Calculated properties

| crystal | space group | method | result |
|---|---|---|---|
| cesium potassium vanadium fluoride Cs3K2VF9 | C2/m, monoclinic | r2SCAN+U shifted to the HSE06 gap | refractive index for 589 nm light polarised at an angle of 13° to the a-axis 1.50; b-axis refractive index at 589 nm 1.51; refractive index at 589 nm at 14° to the c axis 1.51 |
| Ca2Cu3O4Br2 | I4/mmm | r2SCAN shifted to the HSE06 gap | refractive index perpendicular to the c axis at 589 nm 2.26; refractive index nc at 589 nm 1.82 |
| La3N2Cl3 | Cmcm, orthorhombic | r2SCAN+rVV10 shifted to the HSE06 gap | refractive index along the a axis at 589 nm 2.30; b-axis refractive index at 589 nm 2.24; refractive index nc at 589 nm 2.40 |
| VBrCl2 | P-1, triclinic | r2SCAN+U+rVV10 shifted to the HSE06 gap | refractive index at 589 nm at 25° to the c axis 1.96; real part of the refractive index at 589 nm with the electric field 51° off the b axis 2.04; refractive index for 589 nm light polarised at an angle of 29° to the a-axis 2.21 |
| FrUSbO6 | Imma, orthorhombic | r2SCAN shifted to the HSE06 gap | refractive index along the a axis at 589 nm 2.01; b-axis refractive index at 589 nm 2.03; refractive index nc at 589 nm 2.01 |
| LaSbO4 | P21/c | r2SCAN shifted to the HSE06 gap | b-axis refractive index at 589 nm 1.90; refractive index for 589 nm light polarised at an angle of 11° to the a-axis 1.91; refractive index at 589 nm at 30° to the c axis 1.94 |
| UH4I5 | I4 | r2SCAN+rVV10 shifted to the HSE06 gap | refractive index perpendicular to the c axis at 589 nm 2.30; refractive index nc at 589 nm 2.79 |
| yttrium molybdenum oxide Y3MoO7 | C222_1, orthorhombic | r2SCAN+U shifted to the HSE06 gap | refractive index along the a axis at 589 nm 2.26; b-axis refractive index at 589 nm 2.19; refractive index nc at 589 nm 2.06 |
| Sb2O2(Se2O5)(SeO3)2 | Pc, monoclinic | r2SCAN shifted to the HSE06 gap | refractive index at 589 nm at 8° to the c axis 1.97; b-axis refractive index at 589 nm 1.97; refractive index nearly perpendicular to (100) at a wavelength of 589 nm 2.04 |
| RbTmGeTe3 | P2_1/m, monoclinic | r2SCAN+rVV10 shifted to the HSE06 gap | refractive index at 589 nm at 19° to the c axis 2.87; b-axis refractive index at 589 nm 3.34; refractive index for 589 nm light polarised at an angle of 41° to the a-axis 3.24 |
| Mn3GeI8 | R-3m | r2SCAN+U+rVV10 shifted to the HSE06 gap | refractive index perpendicular to the c axis at 589 nm 2.50; refractive index nc at 589 nm 2.39 |
| francium rhodium fluoride FrRhF6 | R-3, rhombohedral | r2SCAN shifted to the HSE06 gap | refractive index perpendicular to the c axis at 589 nm 1.77; refractive index nc at 589 nm 1.69 |
| DyYO2(CN2) | P3m1, trigonal | r2SCAN shifted to the HSE06 gap | refractive index perpendicular to the c axis at 589 nm 1.86; refractive index nc at 589 nm 2.21 |
| barium neptunium oxide Ba2Np2O7 | Imma, orthorhombic | r2SCAN shifted to the HSE06 gap | refractive index along the a axis at 589 nm 2.14; b-axis refractive index at 589 nm 2.16; refractive index nc at 589 nm 2.12 |
| CaMgS2 | P4/mmm | r2SCAN shifted to the HSE06 gap | refractive index perpendicular to the c axis at 589 nm 2.33; refractive index nc at 589 nm 2.32 |
| SrFeOS | P21/m | r2SCAN shifted to the HSE06 gap | b-axis refractive index at 589 nm 2.21; refractive index for 589 nm light polarised at an angle of 17° to the a-axis 2.22; refractive index at 589 nm at 10° to the c axis 2.28 |
| thallium lanthanum plutonium sulfide Tl2LaPuS4 | P2/m, monoclinic | r2SCAN+rVV10 shifted to the HSE06 gap | n(589 nm) nearly ⊥ ab 2.52; b-axis refractive index at 589 nm 2.58; refractive index for 589 nm light polarised at an angle of 6° to the a-axis 2.58 |
| Pb2HgO2IBr | Cm | r2SCAN+rVV10 shifted to the HSE06 gap | n(589 nm) nearly ⊥ ab 2.44; b-axis refractive index at 589 nm 2.52; refractive index for 589 nm light polarised at an angle of 8° to the a-axis 2.63 |
| potassium platinum hydride K3PtH5 | P4/mbm, tetragonal | r2SCAN shifted to the HSE06 gap | refractive index perpendicular to the c axis at 589 nm 1.83; refractive index nc at 589 nm 1.84 |
| lithium cadmium protactinium sulfide LiCdPaS4 | Imma, orthorhombic | r2SCAN shifted to the HSE06 gap | refractive index along the a axis at 589 nm 2.43; b-axis refractive index at 589 nm 2.66; refractive index nc at 589 nm 2.63 |
| MgSn2Te3 | Fddd | r2SCAN+rVV10 shifted to the HSE06 gap | refractive index along the a axis at 589 nm 5.04; b-axis refractive index at 589 nm 3.97; refractive index nc at 589 nm 5.09 |
| PbB2O3F2 | P31m | r2SCAN shifted to the HSE06 gap + spin-orbit coupling | refractive index perpendicular to the c axis at 589 nm 1.83; refractive index nc at 589 nm 1.85 |
| barium yttrium fluoride Ba2YF7 | Pnma, orthorhombic | r2SCAN shifted to the HSE06 gap | refractive index along the a axis at 589 nm 1.46; b-axis refractive index at 589 nm 1.45; refractive index nc at 589 nm 1.47 |
| chromium oxide Cr2O5 | P-1, triclinic | r2SCAN+U+rVV10 shifted to the HSE06 gap | real part of the refractive index at 589 nm with the electric field 43° off the b axis 2.42; refractive index for 589 nm light polarised at an angle of 44° to the a-axis 2.48; refractive index at 589 nm at 32° to the c axis 2.70 |
| lanthanum scandium vanadium oxide La2ScVO6 | P2_1/c, monoclinic | r2SCAN+U shifted to the HSE06 gap | refractive index at 589 nm at 47° to the c axis 2.11; b-axis refractive index at 589 nm 2.16; refractive index for 589 nm light polarised at an angle of 12° to the a-axis 2.17 |
| gadolinium iridium iodide GdIrI6 | C2, monoclinic | r2SCAN+rVV10 shifted to the HSE06 gap | n(589 nm) nearly ⊥ ab 2.46; refractive index for 589 nm light polarised at an angle of 6° to the a-axis 2.56; b-axis refractive index at 589 nm 2.57 |
| C10H10Br2O2 | Cc, monoclinic | r2SCAN+rVV10 shifted to the HSE06 gap | refractive index for 589 nm light polarised at an angle of 44° to the a-axis 1.62; b-axis refractive index at 589 nm 1.85; refractive index at 589 nm at 31° to the c axis 2.30 |
| Li3AlH6 | R-3 | r2SCAN shifted to the HSE06 gap | refractive index perpendicular to the c axis at 589 nm 1.88; refractive index nc at 589 nm 1.86 |
| ZrS2Cl2 | C2/m, monoclinic | r2SCAN+rVV10 shifted to the HSE06 gap | refractive index at 589 nm at 36° to the c axis 2.30; refractive index for 589 nm light polarised at an angle of 14° to the a-axis 2.38; b-axis refractive index at 589 nm 2.40 |
| ordered CaMgGe0.5Si0.5 | P4mm, tetragonal | r2SCAN shifted to the HSE06 gap | refractive index perpendicular to the c axis at 589 nm 5.33; refractive index nc at 589 nm 5.64 |
| C12H10Cl3NO3S | P2_1/m, monoclinic | r2SCAN+rVV10 shifted to the HSE06 gap | b-axis refractive index at 589 nm 1.56; refractive index n for 589 nm light polarised normal to (001) 1.84; refractive index along the a axis at 589 nm 2.01 |
| LaCeSe2F2 | P4mm, tetragonal | r2SCAN shifted to the HSE06 gap | refractive index perpendicular to the c axis at 589 nm 2.56; refractive index nc at 589 nm 2.31 |